When a pair made of a lutetium substitutional on hafnium and an oxygen vacancy (Lu_Hf–V_O) in m-hafnium dioxide (charge 0, spin 1/2, on the O site with 3 Hf at a mean 2.08 Å, about C1 symmetry, nucleus: Hf with 6 O at 2.03 to 2.22 Å, with the most spin) is calculated with DD-PBE0 on HSE06 geometries (remark: hardly checked against measurements for such a metal; the orbital term is left out, and may be large; the isotropic part lacks core polarization), the A_iso(¹⁷⁷Hf) is 172 MHz and the axial part (A∥ − A_iso)/2 of the ¹⁷⁷Hf hyperfine tensor is 14.0 MHz.